GGA-PBEsol predicts that Hf$_3$Mo [Immm] has a calculated bandgap of 0.00 eV. HSE predicts that Sc5C3N [P63mc] has a calculated bandgap of 0.68 eV. r²SCAN predicts that BeZn$_3$Te$_4$ [P-43m] has a static k value of 10.0. GGA-PBEsol gives PtSi$_4$C$_4$Sn [P3m1] ((11-20) biaxial strain, ε = +0.5%) a mean density of states in a window of roughly ±0.2 eV centred on E$_F$ of 0.155 states/eV per atom, a strain energy of 0.739 meV/atom and a ⟨σ$_∥$⟩ (tension positive) of 1.977 GPa. LDA gives RbO$_2$Cl [Cmcm] (keeping the KO$_2$Cl lattice) a calculated E$_g$^dir of 2.762 eV. SOGGA predicts that Mg$_3$ZnO$_4$ [I-42m] has a volume of 11.8 Å^3/atom. PBEsol on HSE06 bands with spin–orbit coupling predicts that zinc blende CdSe ((110) biaxial strain, ε = +2.4%) has a 300 K electron mobility averaged over x, y and z of 722.5 cm²/(V s), a directionally averaged electron mobility in the plane of the applied strain at T = 300 K of 725.0 cm²/(V s), an out-of-plane electron mobility at 300 K under in-plane strain of 717.4 cm²/(V s), a μ$_h$ (300 K, directional average) of 62.44 cm²/(V s), a μ$_h$ (strain-plane average, 300 K) of 34.28 cm²/(V s) and a component of the hole mobility tensor normal to the strained plane at 300 K of 118.8 cm²/(V s). In the lab, unstrained CdSe (zincblende, F-43m) shows a hole mobility of 10 cm²/(V s) (intrinsic). In the lab, unstrained CdSe (β, F-43m) shows an electron mobility of 500 cm²/(V s) (single crystal, 300 K, largest measured, nearly pure). LDA predicts that LiYSSe [R3m] has a static k value of 17.8. GGA-PBEsol gives Sr$_2$Sb$_2$O$_2$S$_3$ [C2/m] ((001) biaxial strain, ε = -2.4%) a volume of 20.6 Å^3/atom. MACE-MPA-0 (machine-learned potential) gives Ta2WMoN4 [Pmm2] (remark: without LO-TO splitting) a highest-frequency Γ mode without LO–TO splitting of 559 cm-1. GFN1-xTB (tight binding) gives PtS [P42/m] (+0.75% biaxial strain in the (001) plane) a calculated bandgap of 0.27 eV. As measured, unstrained PtS (P42/mmc) has an optical gap of 0.8 eV (300 K, direct). MACE-MPA-0 (machine-learned potential) predicts that La$_2$LuScO$_6$ [P-6m2] has an elastic stiffness constant C$_{44}$ of 21.47 GPa, a Voigt-Reuss-Hill Poisson ratio ν$_{VRH}$ of 0.354, a v$_L$ (polycrystal) of 5.363 km/s, a polycrystalline shear wave velocity of 2.550 km/s and a Debye temperature from elastic constants of 317.7 K.